Q: What does ωB97M-V/SMD//B3LYP-D4 give for the aqueous oxidation of the Si-P bond of SiH2(OH)-PH2 (a cluster model of phosphorus-doped silicon) by H2O2 with HCl (3 further explicit waters, etchant at 1 mol/L, its parts already together, multistep oxidation) (remark: this method missed its lab check)?
A: The electronic energy ΔE of the prereaction complex referenced to the free reactants is -32.2 kJ mol⁻¹, the electronic energy of TS1 (Si–O bond formation and 2 H transfers) relative to the separated reactants is 16.6 kJ mol⁻¹, the adduct-intermediate electronic energy measured from the reactants at infinite separation is -2.9 kJ mol⁻¹, the ΔE_TS2 vs. isolated reactants, P-O formation + Si-P scission + O-O scission + H transfer is 47.2 kJ mol⁻¹ and the electronic energy change from the isolated reactants to the product complex is -466.1 kJ mol⁻¹.